Cs₂KAlBi₂ in Ibam
functional: r2SCAN+rVV10
electron mass parallel to the c-axis: 0.13 m_e
electron m* (∥ a): 0.13 m_e
b-axis electron effective mass: 0.17 m_e

CsSrAs in Pnma
functional: r2SCAN+rVV10
electron mass parallel to the c-axis: 0.42 m_e
b-axis electron effective mass: 0.53 m_e
electron m* (∥ a): 0.71 m_e

C10H8Cu2N8 in P21/c
functional: r2SCAN+rVV10
b-axis electron effective mass: 2.0 m_e
electron effective mass at 4° from the c axis: 2.3 m_e
effective electron mass at 4° to the a* axis: 6.8 m_e

C₂₀H₁₈F₈I₂N₄O₂ in P-1
functional: r2SCAN+rVV10
electron effective mass along a direction 4° from [100]: 4.6 m_e
electron effective mass at 10° from the c axis: 8.0 m_e

Ag₂Be₂F₇ in C2/m
functional: r²SCAN
b-axis electron effective mass: 2.1 m_e

C₂₀H₁₇F₅N₂O₂ in P1
functional: r2SCAN+rVV10
effective mass mn* for electrons 2° away from [110]: 0.95 m_e
effective mass mn* for electrons 6° away from [1−10]: 1.1 m_e
effective electron mass along c*: 5.9 m_e

ordered ZnSe₀.₈S₀.₂ in P3m1
functional: r²SCAN
electron eff. mass (ab plane): 0.16 m_e
electron mass parallel to the c-axis: 0.15 m_e

ScAlWO₆ in P-31c
functional: r²SCAN
electron eff. mass (ab plane): 1.1 m_e
electron mass parallel to the c-axis: 2.4 m_e

CaAg₂GeSe₄ in Pmn2₁
functional: r2SCAN+rVV10
electron mass parallel to the c-axis: 0.18 m_e
b-axis electron effective mass: 0.22 m_e
electron m* (∥ a): 0.24 m_e

Li₃Sr₂C₆O₆N₆F in P6₃/m
functional: r²SCAN
electron eff. mass (ab plane): 23 m_e
electron mass parallel to the c-axis: 1.9 m_e

Sr₃ScP₃ in Pnma
functional: r2SCAN+rVV10
b-axis electron effective mass: 0.98 m_e
electron mass parallel to the c-axis: 1.5 m_e
electron m* (∥ a): 1.8 m_e

RbNaMg₂Sb₂ in P4mm
functional: r2SCAN+rVV10
electron eff. mass (ab plane): 0.20 m_e
electron mass parallel to the c-axis: 0.30 m_e

Y₂PoO₂ in I4/mmm
functional: r²SCAN
electron eff. mass (ab plane): 1.0 m_e
electron mass parallel to the c-axis: 26 m_e

CaSbO2At in Cmcm
functional: r²SCAN
b-axis electron effective mass: 0.57 m_e
electron mass parallel to the c-axis: 0.57 m_e
electron m* (∥ a): 0.70 m_e

Gd₂Mo₃O₁₂ in C2/c
functional: r²SCAN
electron effective mass along a direction 14° from [100]: 1.8 m_e
b-axis electron effective mass: 3.6 m_e
me* at 14° from the ab-plane normal: 6.8 m_e

Rb₂BaPuO₅ in Immm
functional: r²SCAN
electron m* (∥ a): 2.9 m_e
b-axis electron effective mass: 13 m_e